Simulation summary

tetragonal Zr4Ta4Se3S (I4mm) / optB88-vdW / N(E) within ~0.4 eV of EF 0.540 states/eV per atom
rhombohedral Lu2YAlO6 (R-3) / PBEsol / computed minimum direct band gap 4.011 eV
rhombohedral Pb2STe (R-3m) / LDA / volume 28.1 Å3/atom
cubic YAlF6 (Fm-3m) / DD-r²SCANH / computed band gap Eg 13.73 eV
trigonal ScSiTe3 (P-31m) / LDA / lowest optical phonon frequency at Γ (imaginary shown as negative) 58.91 cm-1
TiAuZn4 (P6/mmm) / LDA / volume 14.2 Å3/atom
tetragonal LaMnFeSn2 (I-4m2) / MS1 (remark: not the ground state) / computed band gap Eg 0.00 eV
orthorhombic MgZn2Al3 (Cmmm), at the lattice parameters of MgZn2Ga3 / PBEsol+D3(BJ) / N(E) within ~0.2 eV of EF 0.350 states/eV per atom